Computed values

HSE run on an adatom of O on free-standing monolayer 2H-MoS2 (remark: not checked against measurements) finished: zero-charge defect formation energy, O2 gas reservoir = -0.34 eV
r²SCAN run on Pt at the Cu(111)/β-Si3N4(0001) coincidence interface, most stable interstitial site, one solute atom per 0.50 nm², matched at 9:1 surface cells, rotated by 0°, Si3N4 strained by -0.3% and -0.3% (remark: not checked against measurements; an idealized interface, with no sites tried inside the Si3N4) finished: E_seg relative to a substitutional site in bulk Cu (negative if bound) = 1.22 eV
ωB97M-V/C-PCM//B3LYP-D4 run on wet-etch step in which liquid water breaks the Si-C bond of Si(CH2SiH3)2F-CH2SiH3 (cluster model for SiC or SiCO), 3 further explicit waters, in pure water, associative path (remark: this method missed its lab check; the change with temperature is unreliable) finished: log10 of the per-bond transition state theory rate in s⁻¹ at 80 °C in pure H2O = -16.8, log10 of the per-bond transition state theory rate in s⁻¹ at 160 °C in pure H2O = -12.9
GGA-PBEsol run on 3C-SiC in F-43m, Fe migration by the interstitial mechanism, path: the lowest for long-range travel, charge 0 (remark: not checked against measurements) finished: diffusion barrier = 2.98 eV, pressure derivative of the migration barrier, dE_m/dP = 4.9 Å3, strain derivative of the migration barrier for biaxial strain in the (001) plane (tensile positive), minimum over orientations = -120 meV/%, highest slope of migration energy vs. tensile biaxial strain in the (001) plane among hop orientations = -54 meV/%, minimum strain derivative of the migration barrier over orientations, uniaxial stress along [110] (tensile strain positive) = -175 meV/%, upper limit over orientations of the slope of hopping barrier versus tensile strain, uniaxial loading along [110] = 48 meV/%